First-principles data

Mo impurity at the hcp Ru (11-21)[1-100] symmetric tilt GB, dopant on Ru site, 2.39 dopant atoms/nm²; DFT (r2SCAN); closest Mo-Ru approach: 2.53 Å; QTAIM (Bader) atomic charge of the Mo solute: 0.86 e; Δδ_n (normal expansion, relative to clean GB): 0.02 Å